Computed values

In1 Lu1 Se2 [R-3m] by PET-OMat-S (machine-learned potential) (remark: without LO-TO splitting) => top optical phonon 159 cm⁻¹
CsCl-type RhZn by HSE06 (remark: without LO-TO splitting) => top optical phonon 226 cm⁻¹
Al1 In1 S1 Te1 [Pm], -1% biaxial strain in the (001) plane by PBEsol (remark: without LO-TO splitting) => top optical phonon 413 cm⁻¹
Rb2MoH4Br2 [I4/mmm] by PBEsol (remark: without LO-TO splitting) => top optical phonon 1613 cm⁻¹
Ga1 N1 Sr1 [P4/nmm], -3% uniaxial strain along [100], other dimensions held by PBEsol (remark: without LO-TO splitting) => top optical phonon 679 cm⁻¹
Au1 H1 Te1 [P-1] by r2SCAN+D3(BJ) (remark: without LO-TO splitting) => top optical phonon 4237 cm⁻¹
CuIn3P2S2 [P-4m2] by LDA (remark: without LO-TO splitting) => top optical phonon 346 cm⁻¹
Au1 Co1 Ga1 Ti1 [I-4m2], at 4 GPa by r2SCAN (remark: without LO-TO splitting) => top optical phonon 257 cm⁻¹
Au2 S2 Si1 Te2 Zn1 [C2] by PET-OMat-S (machine-learned potential) (remark: without LO-TO splitting) => top optical phonon 508 cm⁻¹
Cd1 Si1 Sr1 [P63/mmc] by optPBE-vdW (remark: without LO-TO splitting) => top optical phonon 262 cm⁻¹
Rh1 Ru1 Sc1 Zr1 [P4mm] by PBEsol (remark: without LO-TO splitting) => top optical phonon 309 cm⁻¹
Ca1 O4 Ru1 [I41/a], -1% biaxial strain in the (001) plane by MACE-MPA-0 (machine-learned potential) (remark: without LO-TO splitting) => top optical phonon 765 cm⁻¹
Ga6 Si5 [R-3c] by r2SCAN (remark: without LO-TO splitting) => top optical phonon 426 cm⁻¹
Mo6 Pt1 Rh1 [Pm-3] by PET-OMAD-S (machine-learned potential) (remark: without LO-TO splitting) => top optical phonon 249 cm⁻¹
C1 N1 Ta1 W1 [Pmn21] by PBEsol (remark: without LO-TO splitting) => top optical phonon 747 cm⁻¹
F6 Mo1 Pb1 [R-3] by r2SCAN (remark: doubtful: it relaxed to a cell whose proportions differ from the given one's by over 8%; without LO-TO splitting) => top optical phonon 601 cm⁻¹